Calculated properties

Crystal; Space group; Case; Method; Remark; Mean electron mass [electron masses]
tetragonal SrCaTiO4; #107; -2% equibiaxial strain in (001); RPBE; doubtful; 0.59
Pb4Ta2O9; P-3m1; -; PBE; -; 0.60
Ge2ZrTiO6; I4mm; -; LDA; -; 0.42
tetragonal sodium tantalum oxide; -; -; optB88-vdW; -; 0.43
trigonal PbHgS2; #156; -; PW91; -; 0.20
tetragonal NaBiTi2O6 (bismuth sodium titanate); #99; -; r2SCAN; doubtful; 1.01
InS (indium monosulfide); -; freestanding sheet, uniaxial strain ε_xx = +1.2%, x ∥ shortest lattice vector; PBE+D3(BJ)+SOC; -; 0.25
monoclinic In3AlN4; #6; +1.5% equibiaxial strain in (100); optB88-vdW; -; 0.07